DFT results

With r²SCAN+rVV10, we obtain for the (110) surface of TaMn4Al3 (P4/mmm) (4.2 Å film) a work function of 4.59 eV. With AM05, we obtain for a neutral Ge-on-Sr antisite defect (Ge_{Sr}) in SrGeSe3 (#12) (periodic cell with 30 atoms) a calculated largest gap near EF of 0.992 eV and a calculated occupied-unoccupied gap of 0.992 eV. Calculations on a (110)-cut slab of Fe4Ir (roughly 9 Å in thickness, a {310} face of the cubic parent, outermost iron substituted with manganese) with PBEsol yield a work function of 3.92 eV. With r2SCAN, we obtain for SrVO3(010) (#11) (film 7.9 angstroms in thickness) a surface formation energy of 0.71 J/m2. Calculations on a (110)-cut slab of ScAu (about 14 Å thick, with manganese in place of the outermost scandium) with MS-PBEl yield a work function of 4.03 eV. With PBEsol, we obtain for IrCo5Ni(100) (#107) (film 3.8 angstroms in thickness) a mean nearest-neighbour distance of 2.336 Å, an extent of the slab's atomic coordinates along the surface normal of 2.480 Å and a shortest interatomic distance of 2.234 Å. Calculations on CaZn2Al2 (#129) with r2SCAN yield an electronic density of states near the Fermi level (within about 0.4 eV) of 0.321 states/eV per atom. Calculations on a Mo dopant on a Nb site (Mo_{Nb}) in ScNbAs (#129) (1 in every 8 substituted) with r2SCAN yield an a-axis length of 3.843 Å, a c of 7.435 Å, a mean dopant-site bond length (CN = 8) of 2.719 Å and a change in cell volume per atom of -0.880 %. Calculations on a neutral Mg vacancy (V_{Mg}) in MgZr3Rh4 (#166) (periodic cell with 32 atoms) with HSE06 yield an electronic density of states near the Fermi level (within about 0.4 eV) of 0.550 states/eV per atom. Calculations on ScHf2Al9 (#123) with AM05 yield an electronic density of states near the Fermi level (within about 0.4 eV) of 0.378 states/eV per atom. With r2SCAN, we obtain for a neutral Al vacancy (V_{Al}) (site 3 of 3) in Ti7CuAl6 (#10) (pure-element reservoirs, 28-atom supercell) a defect formation enthalpy ΔHf of 2.92 eV. Calculations on a Re dopant on an Ir site (Re_{Ir}) in IrGe4 (#152) (1 in every 6 substituted) with rev-vdW-DF2 (remark: doubtful: it includes the strain energy of another functional's geometry) yield a substitution energy E_sub of 1.64 eV. Calculations on Tl4InI5(010) (#71) (film 10.3 angstroms in thickness) with r2SCAN yield an E_vac − E_VBM of 5.28 eV. With PBEsol, we obtain for Li2HgSiSe4(100) (#121) (film 5.7 angstroms in thickness) a surface formation energy of 0.48 J/m2. Calculations on a Cu dopant on an Al site (Cu_{Al}) in cubic aluminum arsenide (1 in every 16 substituted) with r2SCAN yield an a-axis length of 5.666 Å, a mean dopant-site bond length (CN = 4) of 2.391 Å and a change in cell volume per atom of -0.631 %. With PBEsol, we obtain for a Be dopant on a Fe site (Be_{Fe}) in MnFe2Si (#225) (x_Be = 25%) (remark: doubtful: the average over energy may be far from the value at the Fermi level itself, and can even change the other way) a spin polarization around the Fermi energy of 70.81 %. With HSE06, we obtain for Cs2ScAgF6 (Fm-3m) a calculated smallest direct gap of 5.959 eV. With PBEsol, we obtain for Ir2CoPt(110) (#99) (film 3.8 angstroms in thickness) an electronic density of states near the Fermi level (within about 0.2 eV) of 1.547 states/eV per atom, a spin polarization around the Fermi energy of -14.69 % and a maximum spin magnetic moment on a single atom of 1.658 Bohr magnetons. With PET-OMat-S (machine-learned potential), we obtain for an Au dopant on a Rh site (Au_{Rh}) in La2Rh3Ni (#166) (1 in every 12 substituted) a substitution energy E_sub of 0.07 eV. Calculations on Al substituting for Si (site 7 of 8) in RuCoNi6Si8 (Pm) (1 in 16) with HSE06 yield an electronic density of states near the Fermi level (within about 0.4 eV) of 0.169 states/eV per atom. Calculations on CaLaAsSe (#160) with HSE06 yield an electron band mass of 0.33 m0. Calculations on a neutral Ga-on-Ni antisite defect (Ga_{Ni}) in LaRh2NiGa4 (#166) (periodic cell with 32 atoms) with HSE12 yield an electronic density of states near the Fermi level (within about 0.4 eV) of 0.365 states/eV per atom. Calculations on Fe substituting for As in CdAs2 (I4122) (1 in 16) with PBEsol+SOC yield a M_tot per cell of 2.998 Bohr magnetons, a maximum spin magnetic moment on a single atom of 2.759 Bohr magnetons and a highest atom-resolved orbital moment mL in absolute value of 0.079 Bohr magnetons. Calculations on Pb5S2SeTe2(010) (#44) (film 9.3 angstroms in thickness) with mTASK yield an EA of 2.52 eV.